Au3VSe4 (P-43m), +0.75% biaxial strain in the (110) plane by DSH => calculated band gap 1.53 eV
LaZrAg2Sb2 (P-3m1) by HSE06 hybrid DFT => calculated band gap 0.00 eV
Na3H3I2ClBr3 (Cm) by PBEsol+D3 => calculated band gap 3.49 eV
zirconium ditelluride (ZrTe2) (R-3m), at 1.5 GPa by HSE06+D3(BJ) => calculated band gap 0.00 eV
ScNbCo4 (F-43m), +2% biaxial strain in the (110) plane by DFT-LDA => calculated band gap 0.00 eV
NbTaS3Te (P3m1) by DFT-LDA => calculated band gap 0.00 eV
ZnAlAsTe (R3m) by DFT-LDA => calculated band gap 1.11 eV
HfPdGe (F-43m) by vdW-DF2 => calculated band gap 0.51 eV
TiNbV2N4 (P3m1) by DFT (PBEsol) => calculated band gap 0.00 eV
Y6ZnAg (I4/mmm) by DFT-LDA => calculated band gap 0.00 eV
antifluorite Na2S (Fm-3m) by HSE06 hybrid DFT => calculated band gap 3.58 eV
InGaAl2N4 (C2/m), at 7.5 GPa by HSE06 hybrid DFT => calculated band gap 3.59 eV
MgCdGe2BiAs3 (P1) by HSE06 hybrid DFT => calculated band gap 0.48 eV
GaPOS3 (P1), +2.4% [001] uniaxial strain, lateral dimensions fixed by evGW@r2SCAN => calculated band gap 5.44 eV
VN2S6 (R3), +0.75% (0001) biaxial strain by vdW-DF-cx => calculated band gap 0.00 eV
CaAuZn2Ge (I4mm) by r2SCAN+SOC => calculated band gap 0.00 eV
CaIn2Bi (C2/m) by HSE06 hybrid DFT => calculated band gap 0.00 eV
Zr2TiIr2In3 (Amm2) by BLYP => calculated band gap 0.00 eV
Mo3Pb (Pm-3n) by HSE12s => calculated band gap 0.00 eV
BaAuIn2Ge (I4mm), on the lattice of BaAuAl2Ge by DFT (PBEsol) => calculated band gap 0.00 eV
NaLiZrSe3 (C2/m), -1.6% (001) biaxial strain by MS0 => calculated band gap 1.36 eV
magnesium cyanamide (MgCN2) (R-3m), +1% (11-20) biaxial strain by EV93 => calculated band gap 3.96 eV
BaSrHf2O6 (R3) by vdW-DF2 => calculated band gap 4.38 eV
MgCdZn2S4 (I-4) by N12-SX => calculated band gap 3.41 eV